DFT results

Formula  Theory  Calculated direct band gap [eV]
B1 radium sulphide  r²SCAN+rVV10  2.682